First-principles data

Al substituting for Si at the coincidence interface of tetragonal MoSi2(110) with β-Si3N4(0001), most stable site, one solute atom per 0.53 nm², matched at 3:1 surface cells, rotated by 29.9°, Si3N4 strained by 3.1% and 2.8% by DFT (r2SCAN) (remark: an idealized interface, with no sites tried inside the Si3N4) -> shortest Al-N distance from the solute 1.96 Å, shortest Al-Si distance from the solute 2.50 Å, shortest Al-Mo distance from the solute 2.63 Å, Q_Bader(Al solute) 2.04 e, Al solute Voronoi volume 13.2 Å3